Computed values

According to hybrid DFT (HSE06), C2NTaZr2 (space group I4/mmm) has a cell volume per atom of 12.0 Å³ per atom.
At the WC level, Hf2TiIr9 (space group P-3m1) (remark: doubtful: it includes the strain energy of another functional's geometry) shows a mixing energy relative to TiIr3 and HfIr3 in the Pm-3m structure of 9.349 meV/atom.
According to DFT (LDA), Sc2InAl3Sb6 (space group Pm) has a density of states N(E) averaged over approximately E_F ± 0.4 eV of 0.425 states/eV per atom.
According to DFT-PBEsol, K2Na2OSe (space group P4mm) (biaxially strained by +1.6% in the (100) plane, cell otherwise fixed) (remark: without LO-TO splitting) has a highest phonon wavenumber at q = 0 (without LO–TO splitting) of 244 cm-1.